DFT results

Calculations on intermetallic TaV<sub>3</sub>Cu<sub>4</sub> [Pmm2, orthorhombic] with PBEsol yield a formation energy of 0.11 eV/atom.
Calculations on HfPtO4 [Cmmm] (started as Cmmm) with SevenNet-0+D3(BJ) (machine-learned potential) yield a formation energy of -2.01 eV/atom.
Calculations on InSeBr [P2<sub>1</sub>/m, monoclinic] with SCAN (remark: doubtful: it includes the strain energy of another functional's geometry) yield a formation energy of -0.83 eV/atom.
With PBEsol, we obtain for the zirconium aluminum tin carbide Zr<sub>6</sub>AlSnC<sub>2</sub> [Fm-3m, cubic] a formation energy of -0.61 eV/atom.
With PBE+U, we obtain for the lutetium manganese iron oxide LuMn<sub>6</sub>FeO<sub>12</sub> [C2/m, monoclinic] a formation energy of -2.15 eV/atom.
With r²SCAN, we obtain for BaCa2Ag2Ga2 [R-3m] a formation energy of -0.36 eV/atom.
Calculations on intermetallic Cu<sub>2</sub>InSn [Pmmn, orthorhombic] (initialized in the P21/m phase) with PET-OMat-S (machine-learned potential) yield a formation energy of 0.00 eV/atom.
Calculations on intermetallic NbRu<sub>5</sub>Al<sub>4</sub> [P4/mmm, tetragonal] with r²SCAN yield a formation energy of -0.69 eV/atom.
With optB86b-vdW, we obtain for Ag5Sn2 [P4/mmm] a formation energy of 0.07 eV/atom.
Calculations on ScGaH<sub>4</sub>F<sub>2</sub> [I4/mmm, tetragonal] with HSE06 (remark: doubtful: it includes the strain energy of another functional's geometry) yield a formation energy of -1.18 eV/atom.
Calculations on intermetallic Al<sub>2</sub>Ni [I4<sub>1</sub>/amd, tetragonal] with MACE-MPA-0 (machine-learned potential) yield a formation energy of -0.41 eV/atom.
With PBEsol, we obtain for intermetallic Sr<sub>2</sub>AuAl [Amm2, orthorhombic] a formation energy of -0.45 eV/atom.